Computed values

| Formula | Space group | Method | ion-clamped dielectric constant (r²SCAN) |
|---|---|---|---|
| Sr9Cu2Zn4O14 | C2/m, no. 12 | r2SCAN | 3.91 |
| Te2O5 | P21, no. 4 | r2SCAN | 4.06 |
| Ag4Hg3Sn2Se9 | P1, no. 1 | r2SCAN | 9.30 |
| C2S7Cl6 | P-1, no. 2 | r2SCAN | 3.36 |
| RbZn4P3 | P4/mmm, no. 123 | r2SCAN | 8.57 |
| monoclinic InVO4 | C2/m | r2SCAN | 3.85 |
| enargite-type Cu3PSe4 | - | r2SCAN | 12.42 |
| MgCl6 | P-1 | r2SCAN | 3.26 |
| C4S2F12 | P21/c, no. 14 | r2SCAN | 2.22 |
| BaLaAuS3 | Cmcm | r2SCAN | 6.37 |
| Ag2HgSiSeS3 | Cm, no. 8 | r2SCAN | 7.26 |
| LiPN2 | I-42d, no. 122 | r2SCAN | 3.99 |
| Ba3Sn4P6 | P21/m, no. 11 | r2SCAN | 9.34 |
| α-Zn2V2O7 | - | r2SCAN | 4.15 |
| NbVO5 | Pnma, no. 62 | r2SCAN | 4.83 |
| Ga4SnO7 | Pmn21 | r2SCAN | 3.54 |